Simulation summary

* monoclinic HfO2 (space group P21/c), Lu on Hf's site next to Sn on Hf's site, charge 0, spin 1/2, about C1 symmetry, nucleus: Hf with 7 O at 2.00 to 2.32 Å, 2.15 Å from the atom with the most spin: HSE06 N↑ − N↓ in the atom's Voronoi cell -0.015 electrons, spin-up minus spin-down s occupation in the atom's PAW sphere -0.001 electrons, PAW-sphere p spin population of the atom -0.001 electrons, integrated d spin density inside the atomic PAW sphere -0.015 electrons